Computed values

With r²SCAN+rVV10, we obtain for AgCdInS3 [Cm] a number of 4d electrons per silver atom in filled states of 9.8, a DOS-weighted average of E − E_VBM over occupied Ag 4d states of -3.05 eV, a number of 4d electrons per cadmium atom in filled states of 10, a DOS-weighted average of E − E_VBM over occupied Cd 4d states of -8.41 eV, a number of 5s electrons per indium atom in filled states of 0.9 and a DOS-weighted average of E − E_VBM over occupied In 5s states of -7.15 eV. Calculations on Mn6SbO12 [R-3] with r²SCAN+U yield a number of 2p electrons per oxygen atom in filled states of 5.0 and an O 2p-band center vs. EF (occupied states) of -3.79 eV. With r²SCAN, we obtain for Ti2Cu3 intermetallic [P4/nmm] a number of 3d electrons per titanium atom in filled states of 3.0, a Ti 3d-band center vs. EF (occupied states) of -1.78 eV, a number of 3d electrons per copper atom in filled states of 9.7 and a Cu 3d-band center vs. EF (occupied states) of -3.62 eV. With r²SCAN, we obtain for YNiZn2 [Cmcm] a number of 4d electrons per yttrium atom in filled states of 2.6, an Y 4d-band center vs. EF (occupied states) of -2.40 eV, a number of 3d electrons per nickel atom in filled states of 9.0, a Ni 3d-band center vs. EF (occupied states) of -1.84 eV, a number of 3d electrons per zinc atom in filled states of 9.9 and a Zn 3d-band center vs. EF (occupied states) of -7.32 eV. With r²SCAN, we obtain for BaAg2GaGe [P4/nmm] a number of 5p electrons per barium atom in filled states of 6.0, a Ba 5p-band center vs. EF (occupied states) of -13.35 eV, a number of 4d electrons per silver atom in filled states of 9.8, an Ag 4d-band center vs. EF (occupied states) of -5.00 eV, a number of 4s electrons per gallium atom in filled states of 1.5 and a Ga 4s-band center vs. EF (occupied states) of -5.90 eV. Calculations on Ca2ScZrO6 (calcium scandium zirconium oxide) [P2_1/c] with r²SCAN yield a number of 3d electrons per scandium atom in filled states of 1.2, a Sc 3d-band center vs. EF (occupied states) of -2.16 eV, a number of 4d electrons per zirconium atom in filled states of 1.8, a Zr 4d-band center vs. EF (occupied states) of -2.62 eV, a number of 2p electrons per oxygen atom in filled states of 5.0 and an O 2p-band center vs. EF (occupied states) of -1.55 eV. With r²SCAN, we obtain for LaIrGe (lanthanum iridium germanide) [I4_1md] a number of 4s electrons per germanium atom in filled states of 1.4, a Ge 4s-band center vs. EF (occupied states) of -9.06 eV, a number of 4p electrons per germanium atom in filled states of 2.8 and a Ge 4p-band center vs. EF (occupied states) of -3.10 eV. With r²SCAN+rVV10, we obtain for Tl2PbIn2I6 (thallium lead indium iodide) [C2/m] a number of 6s electrons per thallium atom in filled states of 2.0, a DOS-weighted average of E − E_VBM over occupied Tl 6s states of -4.66 eV, a number of 6p electrons per thallium atom in filled states of 1.0, a number of 6s electrons per lead atom in filled states of 2.0, a DOS-weighted average of E − E_VBM over occupied Pb 6s states of -7.69 eV and a number of 6p electrons per lead atom in filled states of 1.6.